DFT results

Within r2SCAN+rVV10, a surface In atom (bonded to 5 O, and to N of the adsorbate; 1.5 Å below the adsorbate-free surface's top heavy atom) beside the adsorbed product of the step O-H* + Ta(NMe2)5 → O-Ta(NMe2)4* + HNMe2 on hydroxylated cubic bixbyite In2O3(111) (3.4 bridging OH/nm²) (coverage 0.56 × 10¹⁴ cm⁻²) (remark: the product may have lower forms) is found to have a shortest In–O bond length of 2.14 Å, a largest bonded In–O distance of 2.35 Å and an indium–nitrogen bond distance to the adsorbate of 2.36 Å.